Calculated properties

Formula & Space group & Case & Functional & Remark & Result \\
\hline
TaHf4Se10 & P-3m1, No. 164 & - & HSE06+D3(BJ) & - & DOS near EF (about ±0.4 eV) 0.182 states/eV per atom \\
InSbS & Cm & sheet, 1 layer & rev-vdW-DF2 & - & energy of cleavage 0.64 J m⁻² \\
Pt3Cu4 & I4/mmm & (101) surface, 8.2 Å film & optB88-vdW & - & workfunction 5.17 eV \\
Pd6MnCr & P4/mmm, No. 123 & Fe_{Mn}, 1-in-4 replacement & PBEsol & - & energy of substitution 0.32 eV \\
CaSrGe & P4/nmm, No. 129 & - & r2SCAN & - & unit cell dimension a 4.956 Å; c-axis length 7.732 Å; theoretical density 3.503 g/cm3; average distance from each atom to its closest neighbor 3.071 Å; average distance d_avg from Ge to the 5 nearest atoms 3.059 Å \\
AlSCl & P3m1 & sheet, 2 layers & rev-vdW-DF2 & - & energy of cleavage 0.32 J m⁻² \\
ZnHg2Cd2Se2S3 & Cm, No. 8 & - & Stillinger-Weber (force field) & - & vt (polycrystal) 2.174 km s⁻¹; Debye temperature ΘD from the average sound velocity 247.0 K \\
Rh2V3Ta3 & R32, No. 155 & v_{Rh} (q = 0), 32-site supercell & r2SCAN+SOC & - & DOS near EF (about ±0.4 eV) 0.916 states/eV per atom \\
Al2BP3 & Imm2, No. 44 & (100) surface plane, 7.2 Å slab & LDA & - & ionization potential 5.71 eV \\
Sn2InTe4 & I-42d, No. 122 & - & PET-OMat-S (machine-learned potential) & - & ΔEf -0.23 eV/atom \\
SnIrBaGe & P4/nmm, No. 129 & - & HSE06 & - & DOS near EF (about ±0.2 eV) 0.319 states/eV per atom \\
KAg2PSe4 & I-42m & (100) surface, 6.8 Å film & MS0 & - & ionization potential 4.80 eV \\
Ta2SrO6 & C2/m, No. 12 & (010) surface plane, 5.8 Å slab & r2SCAN+rVV10 & - & ionization potential 6.66 eV \\
Lu5ScIn2O & I4mm & - & MACE-MPA-0 (machine-learned potential) & - & vt (polycrystal) 1.968 km s⁻¹; Debye temperature ΘD from the average sound velocity 228.3 K \\
TiHf3S4Se4 & Pm, No. 6 & 2D sheet, 1-layer-thick film & r2SCAN+D3(BJ) & - & theoretical Eg (direct) 0.610 eV \\
Zr3S4Te2 & P3m1 & neutral Zr vacancy (site 3 of 3), 36-atom cell, from the pure elements & LDA & doubtful: it includes the strain energy of another functional's geometry & formation energy E_f 5.24 eV \\
GaRh2LaGe & I4mm, No. 107 & Al_{Ga}, 1-in-5 replacement & PBEsol & - & DOS near EF (about ±0.4 eV) 0.502 states/eV per atom \\
Au5InGe & P4/mmm & Sn substituting for In, 1 in 4 & HSE06 & - & DOS near EF (about ±0.4 eV) 0.267 states/eV per atom \\
InAu2Lu2 & P4/mbm, No. 127 & Cu_{Au}, 1-in-12 replacement & r2SCAN+rVV10 & - & DOS near EF (about ±0.4 eV) 0.510 states/eV per atom \\
SnYMg14 & Amm2, No. 38 & C_{i} (q = 0), 32-site supercell, all Δμ = 0 relative to the elemental phases & rSCAN & doubtful: it includes the strain energy of another functional's geometry & formation energy E_f 0.12 eV \\
SbFeO2F2 & C2/c, No. 15 & As_{O}, 1-in-12 replacement & PBEsol & doubtful: the moment doesn't fit the electron count, so bands are partly filled on this k-mesh & total magnetic moment per cell 0.634 μB; largest on-site spin moment 3.758 μB \\
Cu2NiCo5 & Pmm2, No. 25 & Fe_{Co} (next to 8 Co and 4 Cu), 1-in-20 replacement & HISS & - & DOS near EF (about ±0.4 eV) 0.209 states/eV per atom; spin polarization near EF 1.61 %; total magnetic moment per cell 42.84 μB; largest on-site spin moment 3.391 μB \\
trirutile VTa2O6 & - & W_{Ta}, 1-in-8 replacement & mBEEF & not the ground state & total magnetic moment per cell 11 μB; largest on-site spin moment 2.489 μB \\
β-GaS & P63/mmc, No. 194 & In_{S}, 1-in-16 replacement & r2SCAN+D3(BJ) & doubtful & total magnetic moment per cell 0.125 μB; largest on-site spin moment 0.011 μB \\
CuTaGe & Pnma, No. 62 & (001) surface plane, 3.7 Å slab & r2SCAN & - & average distance from each atom to its closest neighbor 2.499 Å; slab thickness between the outermost nuclei 2.550 Å; shortest interatomic distance 2.433 Å \\
AlNbHf2 & P4/mmm, No. 123 & - & rev-vdW-DF2 & - & DOS near EF (about ±0.4 eV) 1.008 states/eV per atom \\
BiCa2F & P21/c, No. 14 & - & r2SCAN+D3(BJ)-ATM & - & ΔEf -2.27 eV/atom \\
Hf5TiC5N & P2/m, No. 10 & C_{i} (q = 0), 24-site supercell, all Δμ = 0 relative to the elemental phases & r2SCAN+SOC & doubtful: it includes the strain energy of another functional's geometry & formation energy E_f 4.20 eV \\
Ta5Ti3C8 & C222 & Mg substituting for Ti (site 2 of 2), 1 in 6 & r2SCAN+D3(BJ)-ATM+SOC & doubtful: it includes the strain energy of another functional's geometry & energy of substitution 2.77 eV \\
Zn3Ca2Sr & P4/mmm, No. 123 & (110) surface plane, 10.4 Å slab & optB88-vdW & - & workfunction 3.15 eV \\
SnZr2 & P4/nmm, No. 129 & - & PBEsol & without LO-TO splitting & highest-frequency Γ mode without LO–TO splitting 238 cm^-1 \\
chalcopyrite AgInSe2 & I-42d & Be substituting for Ag, 1 in 8 & r2SCAN & - & unit cell dimension a 6.072 Å; c-axis length 11.93 Å; average distance from the dopant site to its 4 nearest neighbors 2.296 Å; relative variation of the volume per atom -2.028 % \\